First-principles data

At the r2SCAN ΔSCF on r2SCAN+rVV10 geometries level, a surface Ru atom (bonded to 9 Ru, and to Cl of the adsorbate; 1.2 Å below the adsorbate-free surface's top heavy atom; one of 3 alike) beside reacted MoOCl4 (split into Cl3MoO (on O and Ru) and Cl (on Ru)) on Ru(0001) surface with a 1/4 ML p(2×2) oxygen adlayer in hcp hollow sites (adsorption density 0.99 nm⁻²) (remark: its lab check passed, but had no case like this; other products may be lower) shows a core-level Ru 3d5/2 binding energy (from the Fermi level, calibrated to one measured line) of 279.68 eV, a core-level Ru 3d5/2 binding-energy shift (relative to the substrate's own line) of -0.32 eV, an initial-state part of the Ru 3d5/2 shift (relative to the substrate's own line) of -0.29 eV and a final-state (screening) part of the Ru 3d5/2 shift (relative to the substrate's own line) of -0.03 eV.